Cu (#225), cleavage fracture on (310) planes, fracture between adjacent planes of atoms initially 0.56 Å apart by r2SCAN → density of broken bonds 69.3 per nm², longitudinal elastic stiffness along the plane's normal 224 GPa
In (#139), cleavage fracture on (110) planes, body-centred tetragonal structure, cut between atomic planes 2.28 Å apart by r2SCAN (remark: in r2SCAN the structure is unstable, or nearly so, even before it's strained) → density of broken bonds 34.8 per nm², longitudinal elastic stiffness along the plane's normal 52 GPa
Al (#225), cleavage fracture on (311) planes, fracture between adjacent planes of atoms initially 1.20 Å apart by r2SCAN → density of broken bonds 53.1 per nm², longitudinal elastic stiffness along the plane's normal 150 GPa
Al1 Ru1 (#221), cleavage fracture on (110) planes, interlayer spacing 2.11 Å at the cut, mixed Ru/Al termination on both faces by r2SCAN → density of broken bonds 63.7 per nm², longitudinal elastic stiffness along the plane's normal 386 GPa
Ga1 Sb1 (#216), cleavage fracture on (110) planes, interlayer spacing 2.17 Å at the cut, mixed Ga/Sb termination on both faces by r2SCAN → density of broken bonds 7.5 per nm², longitudinal elastic stiffness along the plane's normal 104 GPa
C1 W1 (#187), cleavage fracture on (0001) planes, WC structure, interlayer spacing of 1.42 Å at the cleavage plane before separation, one face C-terminated and the other W-terminated by r2SCAN → density of broken bonds 40.9 per nm², longitudinal elastic stiffness along the plane's normal 999 GPa
Ag (Fm-3m), cleavage on the (100) plane, cut between atomic planes 2.05 Å apart by r2SCAN → density of broken bonds 47.5 per nm², longitudinal elastic stiffness along the plane's normal 122 GPa
Cd1 Te1 (#216), cleavage fracture on (110) planes, interlayer spacing 2.32 Å at the cut, mixed Cd/Te termination on both faces by r2SCAN → density of broken bonds 6.6 per nm², longitudinal elastic stiffness along the plane's normal 63 GPa